* CsK5P2 (P3m1): HSEsol calculated lowest direct band-gap energy E_dir 0.929 eV
* W2S2SeTe (P3m1), -2% biaxial strain in the (0001) plane: PBE0@PBE calculated lowest direct band-gap energy E_dir 2.635 eV
* Cd3STe2 (Imm2), biaxial ε∥ = -2%, (001) plane: DFT (PBEsol) calculated lowest direct band-gap energy E_dir 0.458 eV
* spinel ZnGa2O4, uniaxially strained by +1.6% along [001], zero transverse strain: RS-DDH calculated lowest direct band-gap energy E_dir 4.984 eV
* LiSeAsS (Cm), -0.5% biaxial strain in the (100) plane: MN12-SX calculated lowest direct band-gap energy E_dir 1.006 eV, median optical transition energy 1.651 eV
* CsInBiH (P3m1), -2% biaxial strain in the (0001) plane: DFT (PBEsol) (remark: doubtful) calculated lowest direct band-gap energy E_dir 0.175 eV
* InAlS3 (P63/mmc), under biaxial strain of +2% in the (10-10) plane, other dimensions fixed: HSE06@PBE calculated lowest direct band-gap energy E_dir 1.893 eV
* Ti2Au2AlGa (P-4m2): HSE06 hybrid DFT calculated lowest direct band-gap energy E_dir 1.055 eV, Hill-averaged shear modulus GH 58.73 GPa, aggregate Young's modulus Y (VRH) 153.7 GPa, elastic constant C11 225.6 GPa, elastic constant C12 67.53 GPa, elastic constant C13 108.7 GPa
* Li3CuCl4 (R3m): HSE06 hybrid DFT calculated lowest direct band-gap energy E_dir 3.649 eV
* C16H12N8Se2 (P-1): HSE06+D3(BJ) (remark: doubtful: the cell isn't fully relaxed) calculated lowest direct band-gap energy E_dir 2.846 eV
* La2Zr2O7 (Fd-3m), -1.2% biaxial strain in the (111) plane: r2SCAN meta-GGA calculated lowest direct band-gap energy E_dir 4.524 eV
* Mg3Zn3S2Se4 (P3m1), pressurized to 4 GPa: HSE06 hybrid DFT calculated lowest direct band-gap energy E_dir 3.114 eV, directional harmonic mean hole mass ⟨1/mh*⟩⁻¹ 0.464 m₀
* Fr3RbK2Bi2 (P3m1): HSE06 hybrid DFT calculated lowest direct band-gap energy E_dir 0.271 eV
* C11H17NO3 (P1), -0.75% [001] uniaxial strain: DD-r2SCANH calculated lowest direct band-gap energy E_dir 7.777 eV
* CsTaCl6 (F-43m): HSE06 hybrid DFT calculated lowest direct band-gap energy E_dir 4.162 eV, Hill-averaged shear modulus GH 1.41 GPa, aggregate Young's modulus Y (VRH) 3.81 GPa, elastic constant C11 5.54 GPa, elastic constant C12 3.74 GPa, elastic constant C44 1.90 GPa
* SbIn3Se6 (P21/m), on the lattice of SbIn3S6: HSE06 hybrid DFT calculated lowest direct band-gap energy E_dir 1.754 eV
* CsH5P2O8 (P-1), +3% biaxial strain in the (100) plane: PBEsol0 calculated lowest direct band-gap energy E_dir 8.262 eV
* AlPO4 (P6422): AM05 calculated lowest direct band-gap energy E_dir 5.785 eV
* B4P3As (P3m1), +3.6% shear strain between [11-20] and [1-100]: GW (G0W0 from r2SCAN) calculated lowest direct band-gap energy E_dir 2.923 eV
* SiGe (P-3m1): GW (G0W0 from r2SCAN) calculated lowest direct band-gap energy E_dir 1.452 eV
* TiSn4S8Se2 (C2/m): GW (G0W0 from r2SCAN) calculated lowest direct band-gap energy E_dir 1.804 eV
* Cs4Pb2Cl4IBr3 (Amm2): DFT (PBEsol) calculated lowest direct band-gap energy E_dir 2.278 eV
* ZrTeSe4 (C2/m): GW (G0W0 from HSE06) calculated lowest direct band-gap energy E_dir 1.072 eV
* In2Ga3AlAs6 (C222), under biaxial strain of +3% in the (001) plane, other dimensions fixed: HSE06 hybrid DFT calculated lowest direct band-gap energy E_dir 0.641 eV, mean in-plane stress σ∥ (positive = tensile) 3.978 GPa
* C2H6Se6 (P21/c): PBE0 calculated lowest direct band-gap energy E_dir 1.708 eV
* Pb4STe3 (R-3m), biaxial ε∥ = +3%, (0001) plane: GW (G0W0 from r2SCAN) calculated lowest direct band-gap energy E_dir 0.792 eV
* As2SO2 (C2): HSE12 calculated lowest direct band-gap energy E_dir 4.308 eV
* CrSi2 (Fddd), strained +1.12% in shear between [010] and [100]: HSE06 hybrid DFT calculated lowest direct band-gap energy E_dir 1.089 eV, median optical transition energy 4.168 eV, E(ε) − E(0) 0.862 meV atom⁻¹, shear stress component 2.178 GPa; vs lab value: unstrained CrSi2 (P6222): smallest direct gap 0.67 eV (optical absorption)
* BaSrIn4O8 (Pm): HSE06 hybrid DFT calculated lowest direct band-gap energy E_dir 3.698 eV
* C2Cl4N3P (Cmcm), pressurized to 1.5 GPa: evGW0@r2SCAN calculated lowest direct band-gap energy E_dir 6.378 eV
* monoclinic BaBiO3 (C2/m), at 3 GPa: HISS calculated lowest direct band-gap energy E_dir 2.696 eV
* BeHg6Te7 (R3): HSEsol calculated lowest direct band-gap energy E_dir 0.414 eV